At the r²SCAN+rVV10 level, MgTe (space group P42/mnm) shows a distance to the next valence band of 0.01 eV.